First-principles data

Compound, Space group, System, Functional, Remark, N↑ − N↓ in the atom's Voronoi cell [electrons], PAW-sphere s spin population of the atom [electrons], p-orbital spin population in the atom's PAW sphere [electrons], d-orbital spin population in the atom's PAW sphere [electrons]
diamond cubic Si, "Fd-3m, No. 227", "substitutional Pd atom, charge -1, spin 1/2, about C1 symmetry, nucleus: Si with 3 Si at 2.34 to 2.37 Å and 1 Pd at 2.35 Å, 2.35 Å from the atom with the most spin", DFT-HSE06, not the lowest state that a search found; the ground state is unsure, 0.185, 0.017, 0.063, 0.001